Computed values

| formula | symmetry | case | functional | remark | result |
|---|---|---|---|---|---|
| AlPt | No. 198 | isolated 0.34 nm thick (110) slab, atomic layers: 6, termination: Al on Al/Pt (both surfaces), as-cut outer layer spacing: 0.65 Å, temperature: 300 K, current direction: [001] | RPBE on rescaled r2SCAN geometries | not checked against measurements | ballistic conductance per width (Fermi level shifted by -0.2 eV) 4.30 G₀/nm; ballistic conductance per width (Fermi level shifted by -0.1 eV) 4.51 G₀/nm; ballistic conductance per width (Fermi level shifted by +0.1 eV) 4.79 G₀/nm; ballistic conductance per width (Fermi level shifted by +0.2 eV) 4.31 G₀/nm |
| Te-doped Si (Fd-3m, 2.3×10²⁰ cm⁻³, 0.463 at.% substitutional Te) | - | periodic arrangement of neutral dopant atoms, cell size and shape as in the undoped r2SCAN bulk | r2SCAN meta-GGA | - | mean linear lattice strain if the cell were freed 0.078 %; linear lattice strain per dopant density 3.39 Å³ |
| single Ni adatom on a monolayer of Ni adopting the in-plane lattice of Ru(0001) | - | - | transition-state theory on PBEsol | not checked against measurements; it's partly embedded in the top layer; the added element's arrangement is assumed | rate per path of hopping in the easiest direction (25 °C) 9.4e+06 s⁻¹; rate per path of hopping in the easiest direction (100 °C) 1.4e+08 s⁻¹; rate per path of hopping in the easiest direction (250 °C) 2.9e+09 s⁻¹; rate per path of hopping in the easiest direction (400 °C) 1.6e+10 s⁻¹ |
| Si₂Cl₆* on Si-terminated t-MoSi₂(112) | - | - | optB88-vdW//rev-vdW-DF2 | the same calculation in rev-vdW-DF2 missed its lab check on binding energies | harmonic free energy of adsorption at 10 Pa (200 °C) 0.57 eV; harmonic free energy of adsorption at 10 Pa (300 °C) 0.83 eV; harmonic free energy of adsorption at 10 Pa (400 °C) 1.09 eV |
| amorphous HfO₂ with 6.7 F per nm², with adsorbed TiCl₄ | - | non-dissociative adsorption, θ = 0.84 nm⁻² | r2SCAN+rVV10 | one small patch, and a learned potential made the glass; the surface is metastable, as it has a lower form; a bond of the surface opens | net Bader charge on the adsorbate -0.04 e; vacuum level shift on adsorption 0.86 eV |
| bare Si(100) in the p(2×2) buckled-dimer reconstruction | - | Cl atom (bonded to Ga, and to Si of the surface; one of 2 alike) of intact adsorbed GaCl3, surface coverage 0.85 nm⁻² | PBEsol ΔSCF on r2SCAN+rVV10 geometries | its lab check passed, but had no case like this; partly dissociated, with a bond stretched by over 18%; at best metastable, as a reacted form is lower | core-level Cl 2p3/2 binding energy (from the vacuum level of the adsorbate-free surface, calibrated to one measured line) 204.16 eV |
| [CeF₄(OH)(H₂O)]2- (solvent: water) | - | octahedral, spin multiplicity 2 | ωB97M-V/SMD//B3LYP-D4 with no outer waters | - | lowest Wiberg bond order from Ce to F 0.55; highest Wiberg bond order from Ce to F 0.59; Wiberg bond order from Ce to hydroxide 0.67; Wiberg bond order from Ce to water 0.20 |
| zeta-Fe2N-type V₂C | - | - | optB88-vdW//rev-vdW-DF2 | not checked against measurements | harmonic enthalpy of formation at 298 K -0.523 eV/atom |
| the reaction CH3CO* → CH3C* + O* on Co/Si-terminated CoSi2(110) | - | - | harmonic transition-state theory on rev-vdW-DF2 | this method missed its lab check on barriers | log10 of the forward rate constant in s⁻¹ (200 °C) 7.1; log10 of the forward rate constant in s⁻¹ (300 °C) 8.0; log10 of the forward rate constant in s⁻¹ (400 °C) 8.7; log10 of the backward rate constant in s⁻¹ (300 °C, per site at unit coverages) -2.4 |
| amorphous multicomponent oxide with In, Ga and Zn cations in a mole ratio of 2:1:3 | - | O atom (bonded to 1 In and 3 Zn; 2.61 Å from the defect) at an O vacancy holding two H (charge 0; as two H on metals; the missing O was bonded to 1 In, 1 Ga and 2 Zn; nearest metals Ga at 1.9 Å, Zn at 2.1 Å, Zn at 2.1 Å, In at 2.4 Å and Zn at 3.3 Å) | r2SCAN meta-GGA | not checked against measurements; a learned potential made the glass; with the core hole its sign may differ | initial-state O 1s binding-energy shift (relative to its element's mean in the defect-free film) -0.15 eV; initial-state O 1s binding-energy shift (relative to the same atom without the defect) -0.14 eV |
| gaseous Mo(OMe)3⁺ | - | singlet, cation of: trimethoxomolybdenum | r2SCAN-D4//ωB97X-D3(BJ) | a ground state's spin is unsure | electronic energy of the triplet relative to the singlet -0.05 eV |
| non-crystalline InGaZnO₄ | - | O atom (bonded to 2 In, 1 Ga and 1 Zn; 3.23 Å from the defect) at an O vacancy holding two H (charge 0; as two H on metals; the missing O was bonded to 1 Ga and 2 Zn; nearest metals Zn at 1.5 Å, Zn at 2.7 Å, Zn at 2.8 Å, Zn at 3.5 Å and Ga at 3.5 Å) | r2SCAN meta-GGA | not checked against measurements; a learned potential made the glass; the structure isn't a minimum in HSE06; includes a lasting rearrangement of the glass; with the core hole its sign may differ | initial-state O 1s binding-energy shift (relative to its element's mean in the defect-free film) 0.09 eV; initial-state O 1s binding-energy shift (relative to the same atom without the defect) -0.34 eV |
| non-crystalline Ga₂O₃ | - | O atom (bonded to 4 Ga at 1.90 to 2.01 Å), quenched, defect-free, sample ID 2 | HSE06 on r2SCAN geometries | such values missed their lab check; a learned potential made the glass | quadrupole coupling C_Q of ¹⁷O -0.75 MHz |
| ScNi2Si2 | I4/mmm | averaged over orientations, single crystal with fully diffuse surfaces | PBEsol + a Boltzmann size-effect model | not checked against measurements; its bulk resistivity comes from a calculation that missed its lab check | thin-film resistivity at 295 K (5 nm thick) 26.5 μΩ cm; thin-film resistivity at 295 K (10 nm thick) 21.5 μΩ cm; thin-film resistivity at 295 K (20 nm thick) 19.0 μΩ cm; thin-film resistivity at 295 K (50 nm thick) 17.5 μΩ cm |
| W | No. 229 | interstitial helium (Heᵢ) diffusion | r2SCAN meta-GGA | not checked against measurements | migration barrier for diffusion in three dimensions (without zero-point energy) 0.08 eV; migration barrier for diffusion in three dimensions (with zero-point energy) 0.07 eV |
| the gas-phase reaction AsMe2(NiPr2) → AsMe2 + NiPr2 | - | - | a collision-limit estimate on ωB97M(2)//PBE0-D3(BJ) | not checked against measurements | log10 of an upper bound on the high-pressure rate constant in s⁻¹ (200 °C) -6.3; log10 of an upper bound on the high-pressure rate constant in s⁻¹ (300 °C) -1.7; log10 of an upper bound on the high-pressure rate constant in s⁻¹ (400 °C) 1.5 |
| SiH3CH3 adsorbed on Si-terminated C54-TiSi2(111) | - | - | optB88-vdW//rev-vdW-DF2 | the same calculation in rev-vdW-DF2 missed its lab check on binding energies | harmonic free energy of adsorption at 10 Pa (200 °C) 0.71 eV; harmonic free energy of adsorption at 10 Pa (300 °C) 0.93 eV; harmonic free energy of adsorption at 10 Pa (400 °C) 1.15 eV |
| H atom loss from gaseous H₂CN to form HCN | - | parent molecule: methaniminyl radical | CCSD(T)//ωB97X-D3(BJ) | not checked against measurements | bond dissociation energy at 0 K 1.07 eV |
| O vacancy occupied by a single H atom in amorphous In-Ga-Zn-O (In:Ga:Zn = 3:2:1) | - | q = -1, H–Ga = 1.63 Å, H–Zn = 1.83 Å, nearest O at 2.59 Å from H | r2SCAN meta-GGA | a learned potential made the glass; this method's wavenumbers just missed their lab check | highest harmonic wavenumber of H 1639 cm-1; Bader charge of H -0.44 e |
| the gas-phase dissociative ionization e⁻ + WMe6 → WMe5 + CH3⁺ + 2 e⁻ | - | - | r2SCAN-D4//ωB97X-D3(BJ) | not checked against measurements | thermochemical threshold energy at 0 K 11.53 eV |
| amorphous Al2O3 with 7.2 F per nm² | - | surface Al atom (bonded to 6 O; 5.5 Å below the adsorbate-free surface's top heavy atom) beside reacted XeF2 (split into Xe (with no bond to the surface) and 2 × F (on Al)), coverage 0.90 per nm² | r2SCAN ΔSCF on r2SCAN+rVV10 geometries | its lab check passed, but had no case like this; one small patch, and a learned potential made the glass; the surface is metastable, as it has a lower form; other products may be lower | core-level Al 2p3/2 binding-energy shift (relative to the substrate's own line) -0.29 eV; initial-state part of the Al 2p3/2 shift (relative to the substrate's own line) -0.14 eV; final-state (screening) part of the Al 2p3/2 shift (relative to the substrate's own line) -0.15 eV |
| pyridine adsorbed on hydroxylated bixbyite In2O3(111), with 3.4 bridging OH per nm² | - | non-dissociative adsorption, θ = 0.56 nm⁻² | r2SCAN+rVV10 | - | shortest bond from adsorbate N to surface In 2.45 Å |
| reaction NiCp2* → Ni(Cp)* + (Cp)* on Ni/Si-terminated NiSi(111) precovered with 2.6 Si per nm² | - | surface cell area 1.54 nm² | harmonic transition-state theory on r2SCAN+rVV10//rev-vdW-DF2 | the same calculation in rev-vdW-DF2 missed its lab check on clean surfaces' barriers; the path may rise further; only an estimate, as no saddle converged; may be too fast, as any rise to the separated fragments isn't counted | log10 of the forward rate constant in s⁻¹ (200 °C) -0.7; log10 of the forward rate constant in s⁻¹ (300 °C) 1.7; log10 of the forward rate constant in s⁻¹ (400 °C) 3.5; log10 of the reaction probability per collision from the gas (300 °C) -4.6 |
| a free-standing (010) film of 6 cation layers cut from antipolar orthorhombic (Pbca) Hf0.5Zr0.5O2 | - | indexed on a 10.0 × 5.2 × 5.1 Å cell, Hf and Zr in alternate planes, at +1.5% biaxial strain, bare | r2SCAN+rVV10 | not checked against measurements | mean bond length of O bound to 2 cations (at the face with the lower vacuum level) 1.97 Å; mean Bader charge of O bound to 2 cations (at the face with the lower vacuum level) -1.21 e; mean bond length of O bound to 3 cations (at the face with the lower vacuum level) 2.10 Å; mean Bader charge of O bound to 3 cations (at the face with the lower vacuum level) -1.33 e; mean bond length of O bound to 4 cations (at the face with the lower vacuum level) 2.28 Å; mean Bader charge of O bound to 4 cations (at the face with the lower vacuum level) -1.38 e |